{"compound": "ordered Hf0.5Zr0.5O2", "space_group": "P21", "system": "C substitutional on Hf (CHf), chemically ordered alloy", "method": "DFT-r2SCAN", "remark": "this charge state isn't settled", "shortest C–O separation, defect charge +4 [Å]": 1.27, "magnitude of the C displacement from its lattice site for defect charge +4 [Å]": 1.31}